1. monoclinic HfO2 (space group #14), Nb atom occupying a Hf lattice site neighboring H in an interstitial position (Nb_{Hf}–H_{i}), spin-polarized, total moment 1 μB at charge state +1 and 0 μB at charge state 0, not the lowest-energy structure but a metastable one at charge state +1: DD-r2SCAN mass-weighted displacement ΔQ between the charge states (+1/0) 4.69 amu^½ Å, largest displacement of an atom between the charge states (+1/0) 1.14 Å